{"formula": "LaAgAl4Ge2", "sg": "R-3m", "xc": "r2SCAN", "remark": "doubtful: it includes the strain energy of another functional's geometry", "formation energy from the elements [eV per atom]": -0.36}
{"formula": "Ca2MnN3", "sg": "P-1", "xc": "PET-OMat-S (machine-learned potential)", "formation energy from the elements [eV per atom]": -0.92}
{"formula": "InSnI3", "sg": "C2/m, no. 12", "xc": "LDA", "remark": "doubtful: it includes the strain energy of another functional's geometry", "formation energy from the elements [eV per atom]": -0.79}
{"formula": "ScVO3", "sg": "R-3, no. 148", "xc": "LDA", "remark": "doubtful: it includes the strain energy of another functional's geometry", "formation energy from the elements [eV per atom]": -3.19}
{"formula": "Nb6AlGa", "sg": "Pm-3", "xc": "LDA", "remark": "doubtful: it includes the strain energy of another functional's geometry", "formation energy from the elements [eV per atom]": -0.18}
{"formula": "GdBiS3", "sg": "Cm, no. 8", "xc": "PBEsol", "formation energy from the elements [eV per atom]": -1.13}
{"formula": "Sc4Hf4Co3IrCu4", "sg": "P-43m", "xc": "PBEsol", "formation energy from the elements [eV per atom]": -0.37}
{"formula": "Cs4CrTe4", "sg": "I-42m, no. 121", "xc": "MACE-MPA-0 (machine-learned potential)", "formation energy from the elements [eV per atom]": -0.81}
{"formula": "antiperovskite Ca3SnO", "sg": "Pm-3m, no. 221", "xc": "HSE06", "formation energy from the elements [eV per atom]": -1.69}
{"formula": "La2PtGa", "sg": "P21/m", "xc": "LDA", "remark": "doubtful: it includes the strain energy of another functional's geometry", "formation energy from the elements [eV per atom]": -0.78}
{"formula": "CsCuBr3", "sg": "I4/mmm, no. 139", "xc": "TM", "remark": "doubtful: it includes the strain energy of another functional's geometry", "formation energy from the elements [eV per atom]": -1.13}
{"formula": "Ni4CuSn", "sg": "C2/m, no. 12", "xc": "MACE-MPA-0 (machine-learned potential)", "formation energy from the elements [eV per atom]": -0.06}